crystal, symmetry, method, remark, E_f [eV/atom]
Zr2NbB6, R-3m, r²SCAN, doubtful: it includes the strain energy of another functional's geometry, -1.0